Computed values

- monoclinic Ru2Sr2As2N in C2/m, no. 12, point defect Sb_As, 1/8 substitution: TM N(E) within ~0.4 eV of E_F 0.509 states/eV per atom
- trigonal ordered Sn0.5Si2.5Ge2C in P3m1, no. 156, point defect Va_Ge^{×} (site 3 of 4), 36-site supercell: PBEsol N(E) within ~0.4 eV of E_F 0.191 states/eV per atom
- tetragonal W5NbTa2Ge2Si14 in P4mm, no. 99, two widely spaced dopants: r2SCAN N(E) within ~0.4 eV of E_F 0.218 states/eV per atom, energy change ΔE on forming the pair from isolated defects -0.018 eV
- Ba2Mg4GaSn3 in P-4m2, neutral Mg vacancy (site 2 of 3), 30-atom cell: HSE06 N(E) within ~0.4 eV of E_F 0.391 states/eV per atom
- trigonal Al3Pt2 in P-3m1, no. 164, point defect In_Pt, 5.56% In doping: optB88-vdW N(E) within ~0.4 eV of E_F 0.169 states/eV per atom
- Ge6C in C2/m: HSE06 N(E) within ~0.4 eV of E_F 0.029 states/eV per atom
- trigonal CoTiGe in P31m, no. 157, point defect Ga_Ge (next to 6 Co and 3 Ti), 1/9 substitution: LDA N(E) within ~0.4 eV of E_F 0.795 states/eV per atom, electron spin polarization in an energy window around E_F 0.91 %, net μ_spin per cell 0.538 Bohr magnetons, maximum atom-resolved spin moment 0.072 Bohr magnetons
- YCu3O4 in Pm-3n: v2-sregTM N(E) within ~0.4 eV of E_F 0.396 states/eV per atom
- tetragonal InCu2Pt9 in P4/mmm, no. 123, point defect Cu_Pt^{×} (site 2 of 4), 24-site supercell: PBEsol N(E) within ~0.4 eV of E_F 0.830 states/eV per atom
- Ca9Bi3N2 in P-3m1: LDA N(E) within ~0.4 eV of E_F 0.380 states/eV per atom
- hexagonal Co2As in P-62m, no. 189: PBEsol N(E) within ~0.4 eV of E_F 1.079 states/eV per atom, electron spin polarization in an energy window around E_F -56.46 %, maximum atom-resolved spin moment 0.843 Bohr magnetons
- rock-salt TiC in Fm-3m: LDA N(E) within ~0.4 eV of E_F 0.161 states/eV per atom
- hexagonal AlWNb2C2 in P63mc, no. 186, point defect In_Al, 1/8 substitution: PBEsol N(E) within ~0.4 eV of E_F 0.393 states/eV per atom
- Zr3VMo2Ge4 in Amm2: LDA N(E) within ~0.4 eV of E_F 0.629 states/eV per atom
- orthorhombic RhTi3 in Cmcm, no. 63, point defect Nb_Ti (site 1 of 2), 1/24 substitution: BEEF-vdW N(E) within ~0.4 eV of E_F 1.059 states/eV per atom
- TiSn2TaSe3S5 in Pm: LDA N(E) within ~0.4 eV of E_F 0.305 states/eV per atom
- monoclinic Al6Pd5 in C2/m, no. 12: optB86b-vdW N(E) within ~0.4 eV of E_F 0.315 states/eV per atom
- rhombohedral Al8Pt6Si in R-3, no. 148: HSE06 N(E) within ~0.4 eV of E_F 0.147 states/eV per atom
- orthorhombic Fe5HfB2 in Immm, no. 71: PBEsol N(E) within ~0.4 eV of E_F 0.699 states/eV per atom, electron spin polarization in an energy window around E_F -22.37 %, maximum atom-resolved spin moment 1.865 Bohr magnetons
- monoclinic Nb2PdSe6 in C2/m, no. 12, point defect Va_Se^{×} (site 2 of 3), 27-site supercell: LDA N(E) within ~0.4 eV of E_F 0.297 states/eV per atom
- hexagonal MoN in P63/mmc, no. 194, point defect Zn_Mo (site 1 of 2), 6.25% Zn doping: HSEsol N(E) within ~0.4 eV of E_F 0.266 states/eV per atom
- tetragonal SnCuHf in I4/mmm, no. 139, point defect Bi_Sn, 1/10 substitution: OFR2 N(E) within ~0.4 eV of E_F 0.347 states/eV per atom
- trigonal Ta3BaK2O9 in P-3m1, no. 164, point defect W_Ta (site 2 of 2), 1/6 substitution: r2SCAN N(E) within ~0.4 eV of E_F 0.162 states/eV per atom
- tetragonal Ni2PtFe in P4/mmm, no. 123, point defect Al_Ni, 1/16 substitution: PBEsol N(E) within ~0.4 eV of E_F 0.945 states/eV per atom, electron spin polarization in an energy window around E_F -56.34 %, net μ_spin per cell 36.64 Bohr magnetons, maximum atom-resolved spin moment 3.033 Bohr magnetons